Calculated properties

The reaction Hf(NMe2)4 → C8H23HfN4* + H* (by C-H scission; Hf(NMe2)4 = tetrakis(dimethylamido)hafnium) at a full inhibitor layer of pinacolborane (bound by HBpin → BC6H12O2* + ½ H2; 2.7 per nm²), less one molecule per cell, on bare W(110) (1.48 nm² cell) was studied in r²SCAN+rVV10, where its Bader charge on the reacting W atom in the transition state equals 0.24 e, its Bader charge on the reacting C atom in the transition state equals 0.24 e and its Bader charge on the reacting H atom in the transition state equals -0.18 e.